{"compound": "amorphous HfO2 with 6.7 OH/nm²", "system": "reaction Hf(NMe2)4 → HfC8H24N4(H)* (in which the surface's O-H bond parts, with what it took from the surface in brackets; Hf(NMe2)4 = tetrakis(dimethylamido)hafnium) at a full inhibitor layer of hexafluoroacetylacetone (enol) (bound by Hhfac + OH* → C5HO2F6* + H2O; 2.5 per nm²), at a gas pressure of 10 Pa, in a 1.19 nm² simulation cell", "method": "transition-state theory on r2SCAN+rVV10", "remark": "not checked against measurements; an unconfirmed saddle; one patch of a glass that a learned potential made; with estimated vibrations", "Arrhenius activation energy for reaction from the adsorbed state (250 °C) [eV]": 0.66, "log10(ν / s⁻¹) of the reaction out of the adsorbed state at 250 °C": 8.7, "decadic logarithm of the rate coefficient in s⁻¹ for reaction out of the adsorbed state at 250 °C": 2.3, "base-10 logarithm of the per-site forward rate in s⁻¹ at 250 °C, assuming no reverse reaction": -7.2}
{"compound": "C2H4* dissociation to CH2CH* + H* at the (110) surface of tungsten", "method": "optB88-vdW//rev-vdW-DF2", "remark": "not checked against measurements", "reaction energy with each species adsorbed separately [eV]": -0.61}
{"compound": "uncovered (111) face of copper", "system": "O atom (bonded to C, and to Cu of the surface) of intact adsorbed CF3COOH, θ = 1.14 nm⁻²", "method": "RPBE ΔSCF on r2SCAN+rVV10 geometries", "remark": "its lab check passed, but had no case like this", "EB(O 1s) (EF = 0, calibrated to one experimental line) [eV]": 532.16}
{"compound": "Mo at the Rh(111)/TiN(111) coincidence interface with Ti-terminated TiN", "system": "Γ = 1/1.00 atoms/nm², 16:13 interface supercell, twisted by 13.9°, TiN lattice strained -0.4% and -0.4%", "method": "DFT-r2SCAN", "remark": "not checked against measurements; an idealized interface, with no sites tried inside the TiN; the conductor would break within itself first", "ΔE_seg^s, bulk Rh substitutional site → Rh fracture surface (negative if segregation is favored) [eV]": -0.31}
{"compound": "HfO2:(Ta,N) in the polar Pca2₁ phase, 12.5% cation-site Ta and 6.25% anion-site N", "system": "stress-free, single Hf28Ta4O60N4 special quasirandom structure, collective polarization reversal through the nonpolar tetragonal intermediate", "method": "DFT (LDA)", "remark": "the same calculation in r2SCAN+rVV10 missed its lab check; the tetragonal structure is distorted; real films switch at far lower fields", "intrinsic coercive field from the maximum slope of the switching path, forward [MV/cm]": 19.3, "ideal coercive field from the steepest point of the switching energy profile, backward [MV/cm]": 20.2}
{"compound": "aqueous cleavage of the Si-O bond of Si(OH)2-O in the ring Si(OH)2O(Si(OH)2O)3 (a cluster model of SiO2) by HF2⁻", "system": "3 additional explicit water molecules, 1 M etchant, associative pathway, not the lowest path found", "method": "ωB97M-V/SMD//B3LYP-D4", "remark": "this method missed its lab check", "ΔG‡(25 °C, largest rise from reactants or any earlier minimum) [kJ/mol]": 54.3}
{"compound": "zinc-blende Ge0.5Si0.5", "system": "Pt dopant on a Si site", "method": "DFT-r2SCAN", "Bader charge on Pt for defect charge state q = +1 [e]": -0.73, "Bader charge on Pt for defect charge state q = 0 [e]": -0.79, "Bader charge on Pt for defect charge state q = -1 [e]": -0.87}
{"compound": "gas-phase reaction MoO2Br2 + SiH4 → MoO2HBr + SiH3Br", "method": "ωB97M(2)//PBE0-D3(BJ)", "remark": "not checked against measurements", "ΔH_rxn at 298 K [kJ/mol]": 62.3}
{"compound": "a-Si3N4 surface bearing 4.3 NH2 groups and 4.3 NH groups per nm²", "system": "reaction N-H* + Ru(EtCp)2 → N-Ru(EtCp)* + EtCpH (Ru(EtCp)2 = bis(ethylcyclopentadienyl)ruthenium) at a full inhibitor layer of benzoic acid (bound by PhCOOH + NH2* → C7H5O2* + NH3; 4.3 per nm²), less one molecule per cell,, at a gas pressure of 10 Pa, in a 1.16 nm² simulation cell", "method": "transition-state theory on r2SCAN+rVV10", "remark": "not checked against measurements; from a constrained structure, not a true saddle; its edge-sharing tetrahedra may be unusually reactive; one patch of a glass that a learned potential made; the final products' energy is unknown; the slab has a lower form; with estimated vibrations", "log10 of the net rate per site in s⁻¹ at 150 °C, ignoring competing reactions": -56.2, "log10 of the net rate per site in s⁻¹ at 250 °C, ignoring competing reactions": -45.8, "log10 of the net rate per site in s⁻¹ at 350 °C, ignoring competing reactions": -38.6}
{"compound": "cross-layer V_S–O_S complex in freestanding single-layer 2H-MoS2", "method": "r2SCAN+rVV10", "remark": "not checked against measurements", "neutral-defect formation energy versus O2(g) and α-S [eV]": 1.54}
{"compound": "amorphous ternary oxide containing indium and gallium in a mole ratio of 3 to 1", "system": "O atom (bonded to 3 In and 1 Ga; 2.91 Å from the defect) at an O vacancy holding two H (charge +2; as one H on metal and a hydroxyl; the missing O was bonded to 3 In; nearest metals In at 1.8 Å, In at 2.2 Å, In at 2.3 Å, In at 3.7 Å and In at 3.7 Å)", "method": "HSE06 on r2SCAN geometries", "remark": "such values missed their lab check; a learned potential made the glass", "¹⁷O quadrupole coupling constant (C_Q) [MHz]": 3.36}
{"compound": "amorphous indium gallium zinc oxide with an atomic ratio of In:Ga:Zn = 2:1:2", "system": "O atom (neighbours Ga at 1.85 Å (which has 4 O), Ga at 1.92 Å (5 O), Zn at 1.99 Å (4 O)), non-defective cell, melt-quench realization 3", "method": "DFT-r2SCAN", "remark": "not checked against measurements; a learned potential made the glass", "O 1s XPS binding energy shift (initial-state approximation) referenced to the mean of all O sites in the defect-free film [eV]": -0.09}